solid Fe(C10H14O2)(CO)3 (C10H14O2 has SMILES CC(=O)OC1=CC(C)(C)CC=C1), molecular crystal, space group P-1, 2 formula units per primitive cell; rev-vdW-DF2 (remark: this method missed its lab check on differences between like compounds; probably too high, as the crystal has no thermal expansion or disorder); molar entropy of sublimation at T = 298 K and p = 1 bar: 230 J/(mol K)